DFT results

Within one-shot HSE06 on r2SCAN+rVV10 orbitals and geometries, a free-standing (101) slab of tetragonal (P42/nmc) ZrO$_{2}$ with 6 cation layers (indexed on a 3.6 × 3.6 × 5.2 Å cell, bare, doped with 1 Y for Zr and 1 interstitial H per 45 Å² cell, dopants in the outermost cation layer) (remark: the same calculation in r2SCAN+rVV10 missed its lab check; the doped film is only metastable with the dopants in the middle) is found to have an yttrium segregation energy with respect to the slab center (negative values favor segregation) of -1.961 eV per Y.
a freestanding anatase (I41/amd) TiO$_{2}$ (101) slab with 6 cation layers (2×1 cell, bare, doped with 2 Y for Ti and 1 O vacancy per 39 Å² cell, dopants in the outermost cation layer) was studied in r2SCAN+rVV10 (remark: this method missed its lab check), where its yttrium segregation energy with respect to the slab center (negative values favor segregation) equals -0.401 eV per Y.